Calculated properties

When Pb3SnTe4 (space group P4/mmm) is calculated with GFN1-xTB (tight binding), the volume is 28.9 Å³/atom.
When CaPbZr2O6 (space group Pmm2) is calculated with PBEsol, the volume is 14.2 Å³/atom.
When Al2Ga (space group No. 164) (+3% uniaxial strain along [0001]) is calculated with PBE, the volume is 17.5 Å³/atom.
When Pb3Ti2SnO9 (space group Pm) (-0.8% uniaxial strain along [010]) is calculated with PBE, the volume is 14.6 Å³/atom.